r2SCAN+rVV10 predicts that trigonal CaAg2Te2 in P-3m1 has a magnetization M of 0.00 μ_B/atom.
r2SCAN gives InIrO4 in P2/c a magnetization M of 0.00 μ_B/atom.
HSE06 predicts that tetragonal ZrWO4 in I4_1/amd has a calculated smallest direct gap of 2.76 eV and a calculated band gap including spin-orbit coupling of 2.66 eV.
r2SCAN gives hexagonal Tb2Rh9B6 in P6/mmm a shear strain at maximum shear stress of 18 % and an ideal strength τ_max for (001)[100] shear of 13.2 GPa.
r2SCAN predicts that tetragonal VNi15Sn4 in P4/mmm has a K0 of 195 GPa.
r2SCAN+rVV10 gives β-gallium oxide hydroxide in Pmn2_1 a K0 of 163 GPa.
r2SCAN+rVV10 gives CuTaF6 in P42/mcm a mass per unit volume of 6.05 g/cm3, an energy relative to competing phases of 81 meV atom⁻¹ and an atomization energy per atom of 5.12 eV per atom.
r2SCAN+U predicts that orthorhombic BaMnF5 in P2_12_12_1 has a calculated smallest direct gap of 1.92 eV.
r2SCAN+rVV10 gives β-lithium beryllium silicate a K0 of 119 GPa.
r2SCAN gives orthorhombic Mg2Fe2O5 in Cmcm a mass per unit volume of 4.57 g/cm3 and an atomization energy per atom of 5.18 eV per atom.
r2SCAN predicts that BaAgP in P63/mmc has a ΔHf of -0.89 eV per atom.
r2SCAN+rVV10 predicts that the (001) surface plane of tetragonal AuInI4 in I-4 has a surface energy γ of 0.15 J m⁻².